First-principles data

| crystal | space group | theory | energy of formation [eV/atom] |
|---|---|---|---|
| K2PoF6 | #162 | GGA-PBEsol | -2.54 |